isolated Rb⁰–Cd⁰ atom pair, lowest electronic state found, relative to the separate atoms
functional: scalar-relativistic Hartree-Fock
remark: not checked against measurements
interatomic potential energy U(r) at r = 0.7 Å: 900.2 eV
interatomic potential energy U(r) at r = 0.8 Å: 551.4 eV
interatomic potential energy U(r) at r = 0.9 Å: 338.2 eV
interatomic potential energy U(r) at r = 1 Å: 213.1 eV
interatomic potential energy U(r) at r = 1.1 Å: 139.0 eV
interatomic potential energy U(r) at r = 1.2 Å: 93.50 eV

ZnO (P63mc) with Br on 6.25% of the O sites (2.6×10²¹ cm⁻³), periodic array of neutral dopants, at the undoped r2SCAN lattice, no spin-orbit coupling
functional: LAK on r2SCAN geometries
remark: the same calculation in HSE06 missed its lab check
optical (conductivity) effective mass of electrons: 0.586 m0
Drude plasma frequency: 2.49 eV